Simulation summary

According to r²SCAN on r²SCAN+rVV10 geometries, a surface Co atom (bonded to 9 Co, and to Cl and Mo of the adsorbate; 0.2 Å above the adsorbate-free surface's top heavy atom) beside the adsorbed product of the step MoO2Cl2 → MoOCl2* + O* on clean Co(0001) surface (coverage 1.19 per nm²) (remark: the product may have lower forms) has a Q_Bader of Co (ground state) of 0.10 e, an atoms-in-molecules (AIM) charge on Co with the core vacancy present and its charge counted of -0.01 e, a m_spin at the Co site (ground state) of 1.76 μB and an on-site spin magnetic moment μs of Co (XPS final state, with core hole) of 0.44 μB.
At the r²SCAN on r²SCAN+rVV10 geometries level, a surface Co atom (bonded to 7 Si, and to Zr of the adsorbate; 0.6 Å below the adsorbate-free surface's top heavy atom; one of 3 alike) beside intact adsorbed Zr(NEtMe)4 on clean Si-Co-Si trilayer-terminated CoSi2(111) (coverage 0.91 per nm²) shows a Q_Bader of Co (ground state) of -1.14 e and an atoms-in-molecules (AIM) charge on Co with the core vacancy present and its charge counted of -0.86 e.